The carbon-calcium pair (C(Al)–Ca(Al)) in sapphire (Al₂O₃) (ground-state configuration in each charge state) was studied in DD-r²SCAN (remark: the supercell may bias an open shell's anisotropy; not checked against measurements), where its linear strain dependence of the formation energy under in-plane biaxial tension on (001), defect charge -1, Fermi level pinned at the valence band edge equals -588 meV/%, its strain derivative of the defect formation energy for uniaxial stress along [100] (tensile strain positive), charge state -1, EF at the VBM, minimum over defect orientations equals -295 meV/% and its formation energy change per unit tensile strain under [100] uniaxial stress, highest value over orientations, q = -1, EF at the valence band maximum equals -164 meV/%.